Simulation summary

ZrIr2 (space group I4_1/amd, #141), 193Ir Mössbauer spectrum / r²SCAN / mean isomer shift against Ir metal 0.66 mm/s
LaAsSe (space group P2_1/m, #11) / r2SCAN+rVV10 / electrons per atom (filled shells, Se 4p) 4.6 / band centre from the Fermi level (filled shells, Se 4p) -2.32 eV
TiPdZn (space group P4/nmm) / r²SCAN / reflectance (450 nm) 58 % / reflectance (550 nm) 64 % / reflectance (633 nm) 65 % / reflectance (650 nm) 64 %
Sc3AsS2 (space group P-3m1, #164) / r²SCAN (remark: metallic, and in good metals electrons carry most of the heat) / electronic thermal conductivity by Wiedemann Franz at 300 K 25 W/(m K) / bulk over shear modulus 1.63 / longitudinal sound speed 6.66 km/s / transverse sound speed 3.87 km/s / mean sound speed 4.29 km/s / Debye temperature 482 K / minimum lattice thermal conductivity 1.1 W/(m K)
BiRhSe (space group P2_1/c, #14) / r²SCAN / volume 22 Å³ per atom
CsCdH (space group Cmcm, #63) / r2SCAN+rVV10 / permittivity at 633 nm (ε1) 2.2 / permittivity at 633 nm (ε2) 3.7
Cs2Rb3KH6 (space group C2/m, #12) / r2SCAN+rVV10 / hole mass (at 3° from c) 0.79 m_e / hole mass (along b) 1.0 m_e / hole mass (at 3° from the normal to the bc plane) 1.8 m_e
Sc2InN (space group P63/mmc) / r²SCAN / quadrupole coupling size (In) 533 MHz / highest NQR line (In) 88.8 MHz / field gradient Vzz (N) 0.27 ×10²¹ V/m² / field gradient's asymmetry (N) 0.00 / quadrupole coupling size (N) 0.132 MHz / highest NQR line (N) 0.099 MHz
La4Bi2TeSe (space group P2/m, #10) / r2SCAN+rVV10 / bulk modulus 59 GPa
Y6GeSe3S2 (space group C2/m, #12) / r²SCAN / wavelength (dip in reflectance) 610 nm / reflectance (dip in reflectance) 16 %
cubic cesium perchlorate / r²SCAN / calculated band gap 6.3 eV
CuMnWO6 (space group P4_2nm, #102) / r2SCAN+U / electrons per atom (filled shells, O 2p) 4.9 / band centre from the valence band top (filled shells, O 2p) -3.56 eV